Computed values

BaGa₂MoS₆ [P2₁] by r²SCAN -> volume 25.4 A^3/atom
SrZnSn₅ [P3m1] by r²SCAN -> volume 32.3 A^3/atom
TiCN₂ [R3̄m] by r²SCAN -> volume 10.5 A^3/atom
Cs₅Ni₂Fe₃O₁₀ [C2] by r²SCAN+U -> volume 18.2 A^3/atom